Computed values

| formula | symmetry | system | functional | remark | result |
|---|---|---|---|---|---|
| Ag6AsPS6 | R3 | [0001] axis strained uniaxially by +2.4% | r2SCAN meta-GGA | - | lattice constant a 10.51 Å; lattice constant c 9.469 Å; density 5.201 g/cm³; mean distance to the nearest neighbour 2.307 Å; shortest distance from As to its first shell of neighbours 2.281 Å; longest distance from As to its first shell of neighbours 2.281 Å |
| Y3AlN4 | R-3m | - | r²SCAN+rVV10 | - | volume 13.0 Å³ per atom |
| CoCuGa3 | P3m1 | fixed CoCuAl3 cell | DFT (PBE) | - | density of states within about 0.2 eV of the Fermi level 0.294 states/eV per atom; Drude plasma energy (mean over directions) 4.666 eV; Drude plasma energy (in the basal plane) 5.110 eV; Drude plasma energy (along c) 3.618 eV; resistivity times mean free path, ρλ (mean over directions) 15.51 10⁻¹⁶ Ω m²; resistivity times mean free path, ρλ (in the basal plane) 13.05 10⁻¹⁶ Ω m² |
| YAlO3 | P3m1 | - | DFT (PBEsol) | - | lowest optical phonon at the zone centre (negative if imaginary) 139.5 cm⁻¹ |
| ordered InSe0.25S0.75 | P1 | (001)-plane biaxial strain: +0.75% | r²SCAN+D4 | - | mean electron effective mass 0.31 electron masses |
| ordered Hf0.5Zr0.25Ti0.25O2 | I-42m | - | SevenNet-0 (machine-learned potential) | - | formation energy -3.38 eV per atom |
| ZrSe2 | - | two-dimensional (2D) nanosheet, uniaxially strained in-plane by +6%, normal to a shortest lattice vector | HSE06@PBE | - | calculated smallest direct gap 1.728 eV |
| ordered Ta0.5Nb0.5C | P-6m2 | - | DFT (PBEsol) | - | density 9.572 g/cm³; mean distance to the nearest neighbour 2.133 Å; lattice constant a 3.694 Å; lattice constant c 4.373 Å; mean distance from the C site to its 4 nearest neighbours 2.146 Å |
| BC2As | Pmm2 | (100)-plane biaxial strain: -1% | DFT-LDA | - | volume 8.9 Å³ per atom |
| TiSn5N8 | F-43m | - | DFT (PBEsol) | - | mean electron effective mass 0.16 electron masses |
| FeSb | Cmcm | (001)-plane biaxial strain: +1% | DFT (PBE) | - | calculated band gap 0.00 eV |
| Si5GeP8 | Cc | - | DFT (PBE) | - | mean distance from the P site to its 3 nearest neighbours 2.285 Å |
| CoNiSi2 | Pmm2 | - | DFT (PBE) | - | density of states within about 0.2 eV of the Fermi level 0.367 states/eV per atom; mean Fermi velocity 3.970 10⁵ m/s; spin polarisation near the Fermi level -25.69 %; largest spin moment on one atom 0.341 μB |
| Mn2CuCoGe2 | P-6m2 | +1.6% uniaxial strain along [1-100] | MACE-MPA-0 (machine-learned potential) | - | volume 13.3 Å³ per atom |
| PbCdSe2 | R3m | - | DFT-LDA | - | formation energy -0.41 eV per atom |
| ordered Ga0.25Al0.75N | P-43m | - | DFT (PBEsol) | without LO-TO splitting | highest zone-center phonon frequency 703 cm⁻¹ |